Simulation summary

Q: What does LDA give for AgNbO3 crystallized in a perovskite lattice (single-domain P21/c phase at 0 K, strain fixed at the stress-free geometry, pseudocubic a ≤ b ≤ c) (remark: the same calculation in r2SCAN+rVV10 missed its lab check)?
A: The smallest eigenvalue of the static dielectric tensor is 39.5, the second-largest principal static dielectric constant is 69.1 and the static dielectric constant κ along the highest-permittivity principal axis is 95.4.

Q: What does PBEsol give for SrTiO3 crystallized in a perovskite lattice ((110) film clamped to the lattice of BaSnO3, space group Cc, pseudocubic axes a ≤ b, single domain at 0 K and fixed strain) (remark: the same calculation in r2SCAN+rVV10 missed its lab check; the cell is polar, so this may be a frozen ferroelectric's response; omits the quantum motion that keeps real SrTiO3 non-polar)?
A: The smallest eigenvalue of the static dielectric tensor is 22.4, the second-largest principal static dielectric constant is 38.2 and the static dielectric constant κ along the highest-permittivity principal axis is 63.2.

Task: estimate the PBEsol result for an anatase TiO2 supercell of 8 formula units with 1 In substituting for Ti and 1 Cl for O (most stable configuration found, fully relaxed cell, monoclinic Cm, parent anatase axes with a ≤ b, monodomain, constant strain, T = 0 K) (remark: the same calculation in r2SCAN+rVV10 missed its lab check; functionals give different forms of the anatase cell; a very soft mode makes the permittivity uncertain along one axis; functionals disagree on how polar it is; its symmetry isn't settled).
Answer: smallest eigenvalue of the static dielectric tensor 16.6, second-largest principal static dielectric constant 19.3 and static dielectric constant κ along the highest-permittivity principal axis 35.4

Task: estimate the PBEsol result for rock-salt MgO with 4 Be for Mg in 16 formula units (lowest arrangement found, stress-free, space group Pmn21, pseudocubic axes a ≤ b ≤ c, single domain at 0 K and fixed strain) (remark: the same calculation in r2SCAN+rVV10 missed its lab check; r2SCAN+rVV10 misses the rise in permittivity seen in real (Be,Mg)O films).
Answer: smallest eigenvalue of the static dielectric tensor 8.49, second-largest principal static dielectric constant 9.10 and static dielectric constant κ along the highest-permittivity principal axis 9.44

Task: estimate the PBEsol result for Ruddlesden-Popper Sr2TiO4 with 1 K_Sr + 1 Ta_Ti in a supercell of 4 formula units (lowest arrangement found, stress-free, space group Pmm2, the ideal Ruddlesden-Popper cell's axes a ≤ b, single domain at 0 K and fixed strain) (remark: the same calculation in r2SCAN+rVV10 missed its lab check; the cell is polar, so this may be a frozen ferroelectric's response).
Answer: smallest eigenvalue of the static dielectric tensor 17.5, second-largest principal static dielectric constant 134 and static dielectric constant κ along the highest-permittivity principal axis 138

Q: What does PBEsol give for perovskite SrHfO3 with 1 N for O and 1 F for O in 8 formula units (lowest arrangement found, stress-free, space group P1, pseudocubic axes a ≤ b ≤ c, single domain at 0 K and fixed strain) (remark: the same calculation in r2SCAN+rVV10 missed its lab check)?
A: The smallest eigenvalue of the static dielectric tensor is 26.6, the second-largest principal static dielectric constant is 29.2 and the static dielectric constant κ along the highest-permittivity principal axis is 30.9.

Task: estimate the PBEsol result for TiO2 (rutile phase, 8-f.u. supercell, 1 Ti replaced with Sn) (monodomain P1 phase at 0 K, epitaxially strained in the (101) plane to match RuO2, ideal rutile parent axes, fixed-strain conditions) (remark: the same calculation in r2SCAN+rVV10 missed its lab check; a very soft mode makes the permittivity uncertain normal to the film; functionals disagree on whether it's polar; for one orientation of the dopants; the cell is polar, so this may be a frozen ferroelectric's response; undoped rutile TiO2 comes out much too soft).
Answer: smallest eigenvalue of the static dielectric tensor 151, second-largest principal static dielectric constant 201 and static dielectric constant κ along the highest-permittivity principal axis 381

Task: estimate the LDA result for perovskite SrTiO3:Ba (1 Ba_Sr per 4 f.u.) ((001) film at +2% biaxial strain, space group Pm, pseudocubic axes a ≤ b, single domain at 0 K and fixed strain) (remark: the same calculation in r2SCAN+rVV10 missed its lab check; functionals give different space groups; for one orientation of the dopants; the cell is polar, so this may be a frozen ferroelectric's response; omits the quantum motion that keeps real SrTiO3 non-polar).
Answer: smallest eigenvalue of the static dielectric tensor 43.6, second-largest principal static dielectric constant 86.9 and static dielectric constant κ along the highest-permittivity principal axis 89.3

Task: estimate the PBEsol result for the 8-formula-unit anatase TiO2 cell containing 2 Lu_Ti and 1 oxygen vacancy (V_O) (most stable of the configurations tested, unstressed P1 structure, axes as in ideal anatase with a ≤ b, single-domain constant-strain values at 0 K) (remark: the same calculation in r2SCAN+rVV10 missed its lab check; the anatase cell is probably only metastable; the anatase cell is partly reconstructed).
Answer: smallest eigenvalue of the static dielectric tensor 15.1, second-largest principal static dielectric constant 21.5 and static dielectric constant κ along the highest-permittivity principal axis 24.2

Q: What does LDA give for perovskite CaTiO3 with 1 Y for Ca and 1 Al for Ti in 8 formula units (one quasi-random cell, stress-free, space group P1, pseudocubic axes a ≤ b ≤ c, single domain at 0 K and fixed strain) (remark: the same calculation in r2SCAN+rVV10 missed its lab check; the cell is polar, so this may be a frozen ferroelectric's response; r2SCAN+rVV10 overestimates undoped CaTiO3's permittivity)?
A: The smallest eigenvalue of the static dielectric tensor is 82.8, the second-largest principal static dielectric constant is 95.0 and the static dielectric constant κ along the highest-permittivity principal axis is 110.

Q: What does r2SCAN+rVV10 with PBEsol's Born charges and ε∞ give for rutile TiO2 with 1 Al for Ti and 1 F for O in 8 formula units (lowest arrangement found, (101) film clamped to the lattice of IrO2, space group P1, the ideal rutile cell's axes, single domain at 0 K and fixed strain) (remark: this method missed its lab check; for one orientation of the dopants; undoped rutile TiO2 comes out much too soft)?
A: The smallest eigenvalue of the static dielectric tensor is 66.3, the second-largest principal static dielectric constant is 86.1 and the static dielectric constant κ along the highest-permittivity principal axis is 116.

Q: What does r2SCAN+rVV10 with PBEsol's Born charges and ε∞ give for a rutile TiO2 supercell (8 formula units) containing 1 oxygen vacancy and 2 Al substituting for Ti (single-domain (101) thin film coherent with MoO2, at 0 K and constant strain, energetically preferred among sampled configurations, P1 structure, axes of the rutile parent cell) (remark: this method missed its lab check; the cell is polar, so this may be a frozen ferroelectric's response; undoped rutile TiO2 comes out much too soft)?
A: The smallest eigenvalue of the static dielectric tensor is 17.2, the second-largest principal static dielectric constant is 45.2 and the static dielectric constant κ along the highest-permittivity principal axis is 119.

Task: estimate the LDA result for an anatase TiO2 supercell of 8 formula units containing 1 substitutional Mg (Ti site) and 1 interstitial Mg (most stable of the configurations tested, unstressed P1 structure, axes as in ideal anatase with a ≤ b, single-domain constant-strain values at 0 K) (remark: the same calculation in r2SCAN+rVV10 missed its lab check; the cell is polar, so this may be a frozen ferroelectric's response).
Answer: smallest eigenvalue of the static dielectric tensor 21.6, second-largest principal static dielectric constant 42.3 and static dielectric constant κ along the highest-permittivity principal axis 59.4

Task: estimate the PBEsol result for perovskite LaAlO3 ((001) film at +2% biaxial strain, space group Imma, pseudocubic axes a ≤ b, single domain at 0 K and fixed strain) (remark: not checked against measurements).
Answer: smallest eigenvalue of the static dielectric tensor 24.7, second-largest principal static dielectric constant 28.0 and static dielectric constant κ along the highest-permittivity principal axis 37.6

Task: estimate the r2SCAN+rVV10 with PBEsol's Born charges and ε∞ result for (Sc + Ta)-doped rutile TiO2 (8-f.u. cell, Ti sites substituted with 1 Sc and 1 Ta) (most stable configuration found, fully relaxed cell, monoclinic Cm, parent rutile axes with a ≤ b, monodomain, constant strain, T = 0 K) (remark: this method missed its lab check; a very soft mode makes the permittivity uncertain along one axis; functionals give different space groups; the cell is polar, so this may be a frozen ferroelectric's response; undoped rutile TiO2 comes out much too soft).
Answer: smallest eigenvalue of the static dielectric tensor 118, second-largest principal static dielectric constant 150 and static dielectric constant κ along the highest-permittivity principal axis 920

Q: What does PBEsol give for SrTiO3 crystallized in a perovskite lattice ((110) film clamped to the lattice of SrNbO3, space group Cc, pseudocubic axes a ≤ b, single domain at 0 K and fixed strain) (remark: the same calculation in r2SCAN+rVV10 missed its lab check; the cell is polar, so this may be a frozen ferroelectric's response; omits the quantum motion that keeps real SrTiO3 non-polar)?
A: The smallest eigenvalue of the static dielectric tensor is 44.1, the second-largest principal static dielectric constant is 72.7 and the static dielectric constant κ along the highest-permittivity principal axis is 104.

Q: What does r2SCAN+rVV10 with PBEsol's Born charges and ε∞ give for perovskite LaScO3 ((110) film at -2% biaxial strain, space group Pnma, pseudocubic axes a ≤ b, single domain at 0 K and fixed strain) (remark: not checked against measurements)?
A: The smallest eigenvalue of the static dielectric tensor is 25.5, the second-largest principal static dielectric constant is 27.4 and the static dielectric constant κ along the highest-permittivity principal axis is 28.3.

Task: estimate the PBEsol result for TiO2 (rutile) ((110) film strained 50% of the way to the lattice of SnO2, space group Ima2, the ideal rutile cell's axes a ≤ b, single domain at 0 K and fixed strain) (remark: the same calculation in r2SCAN+rVV10 missed its lab check; the cell is polar, so this may be a frozen ferroelectric's response; its symmetry isn't settled; undoped rutile TiO2 comes out much too soft).
Answer: smallest eigenvalue of the static dielectric tensor 58.4, second-largest principal static dielectric constant 133 and static dielectric constant κ along the highest-permittivity principal axis 213

Q: What does LDA give for TiO2 (rutile) (epitaxial (111) film retaining 25% of the pseudomorphic strain on WO2, space group C2/c, indexed on the ideal rutile cell with a ≤ b, monodomain, fixed strain, T = 0 K) (remark: the same calculation in r2SCAN+rVV10 missed its lab check; undoped rutile TiO2 comes out much too soft)?
A: The smallest eigenvalue of the static dielectric tensor is 130, the second-largest principal static dielectric constant is 167 and the static dielectric constant κ along the highest-permittivity principal axis is 342.

Task: estimate the r2SCAN+rVV10 with PBEsol's Born charges and ε∞ result for TiO2 (rutile) ((111) film clamped to the lattice of MoO2, space group C2/c, the ideal rutile cell's axes a ≤ b, single domain at 0 K and fixed strain) (remark: this method missed its lab check; undoped rutile TiO2 comes out much too soft).
Answer: smallest eigenvalue of the static dielectric tensor 53.2, second-largest principal static dielectric constant 86.5 and static dielectric constant κ along the highest-permittivity principal axis 152

Q: What does PBEsol give for a rutile TiO2 supercell (8 formula units) containing 1 oxygen vacancy and 2 Ga substituting for Ti (most stable ordering in the search, (001) layer under -2% equibiaxial strain, P1 phase, a ≤ b along the ideal rutile axes, evaluated for one domain at constant strain and 0 K) (remark: the same calculation in r2SCAN+rVV10 missed its lab check; functionals disagree on whether it's polar; the cell is polar, so this may be a frozen ferroelectric's response; undoped rutile TiO2 comes out much too soft)?
A: The smallest eigenvalue of the static dielectric tensor is 54.9, the second-largest principal static dielectric constant is 77.7 and the static dielectric constant κ along the highest-permittivity principal axis is 124.

Q: What does LDA give for perovskite SrTiO3 with 1 Cd for Sr in 8 formula units (stress-free, space group P-4m2, pseudocubic axes a ≤ b ≤ c, single domain at 0 K and fixed strain) (remark: the same calculation in r2SCAN+rVV10 missed its lab check; functionals disagree on whether it's polar; omits the quantum motion that keeps real SrTiO3 non-polar)?
A: The smallest eigenvalue of the static dielectric tensor is 327, the second-largest principal static dielectric constant is 1040 and the static dielectric constant κ along the highest-permittivity principal axis is 1040.

Q: What does LDA give for Zr-doped Sr3Ti2O7 (Ruddlesden-Popper phase, 1 Ti replaced per 2 formula units) (stress-free, space group C2, the ideal Ruddlesden-Popper cell's axes a ≤ b, single domain at 0 K and fixed strain) (remark: the same calculation in r2SCAN+rVV10 missed its lab check; functionals disagree over twofold along one direction; the cell is polar, so this may be a frozen ferroelectric's response; its symmetry isn't settled)?
A: The smallest eigenvalue of the static dielectric tensor is 25.7, the second-largest principal static dielectric constant is 131 and the static dielectric constant κ along the highest-permittivity principal axis is 138.

Q: What does LDA give for anatase TiO2 with 1 Lu for Ti and 1 Ta for Ti in 8 formula units (lowest arrangement found, stress-free, space group P-4, the ideal anatase cell's axes a ≤ b, single domain at 0 K and fixed strain) (remark: the same calculation in r2SCAN+rVV10 missed its lab check; a very soft mode makes the permittivity uncertain along one axis; functionals disagree over twofold along one direction; functionals disagree on whether it's polar)?
A: The smallest eigenvalue of the static dielectric tensor is 20.2, the second-largest principal static dielectric constant is 241 and the static dielectric constant κ along the highest-permittivity principal axis is 241.